| Formula | Space group | Case | experiment | Functional | Formation energy [eV/atom] |
|---|---|---|---|---|---|
| Sc2AgAl | P4/mmm | - | - | r²SCAN+rVV10 | -0.4 |
| Ba7Cu24ZnO32 | P1, #1 | - | - | r²SCAN+U | -1.3 |
| Pd4Au | Immm, #71 | - | - | DFT (r2SCAN) | 0.0 |
| Pd4ZnSi | Pmc21 | - | - | DFT (r2SCAN) | -0.6 |
| Mg8CdBe7Te16 | I-4, #82 | - | - | HSEsol | -0.7 |
| Rb2AgIn7 | P4mm, #99 | - | - | DFT (r2SCAN) | -0.2 |
| BaZn2Al5 | Immm, #71 | - | - | DFT (r2SCAN) | -0.2 |
| Sc3GeSe2 | C2/m | - | - | r²SCAN+rVV10 | -1.6 |
| SrNi2(PO4)2 | P-1 | - | - | r²SCAN+U | -2.4 |
| Hf24GaGe15 | Imm2, #44 | - | - | DFT (r2SCAN) | -0.7 |
| La3Cu28TiO48 | P1, #1 | - | - | r²SCAN+U | -0.9 |
| Li4Ni3Sn(PO4)4 | Pm, #6 | - | - | r²SCAN+U+rVV10 | -2.2 |
| Al8BiAs7 | F-43m, #216 | - | - | r²SCAN+rVV10 | -0.5 |
| AlZr6N3 | P2_1/m, #11 | - | - | DFT (r2SCAN) | -1.3 |
| ZnBeTe2 | P-4m2, #115 | - | - | hybrid DFT (HSE06) | -0.5 |
| Pt2Cu | Pnma, #62 | - | - | DFT (r2SCAN) | -0.1 |
| Zr2Rh | I4/mmm | - | - | DFT (r2SCAN) | -0.6 |
| CoCu | R-3m, #166 | - | - | DFT (r2SCAN) | 0.1 |
| Sc2CrB6 | P6/mmm, #191 | spin-unpolarized | - | DFT (r2SCAN) | -0.7 |
| Cu2Au | Cmcm, #63 | - | - | DFT (r2SCAN) | 0.0 |
| ZnMnO3 | R3c, #161 | - | - | DFT (r2SCAN) | -1.8 |
| Bi8Ga16TeS31 | P1, #1 | - | - | r²SCANh | -0.7 |
| CaZrGeO5 | P-1 | - | - | DFT (r2SCAN) | -3.0 |
| Be8AlSn7As16 | I-4, #82 | - | - | r²SCANh | -0.3 |
| In32CAs28P4 | P2, #3 | spin-unpolarized | - | r²SCAN+rVV10 | -0.3 |
| Sc4As3Te | Cmmm, #65 | - | - | DFT (r2SCAN) | -1.5 |
| Mg7CdZn16As16 | C2/m | - | - | B3LYP | -0.4 |
| U2Pt2In | P4_2/mnm, #136 | spin-unpolarized | - | DFT (r2SCAN) | -0.6 |
| platinous sulfide | P4_2/m, #84 | - | PtS (cooperite, P42/mmc): formation enthalpy = -81.6 kJ/mol | hybrid DFT (HSE06) | -0.6 |
| SrZr5O11 | P2_1/c, #14 | - | - | DFT (r2SCAN) | -3.6 |
| Ga3PSe3 | Pmn21 | - | - | DFT (r2SCAN) | -0.6 |
| NdAgGa3 | I4mm | - | - | r²SCAN+rVV10 | -0.5 |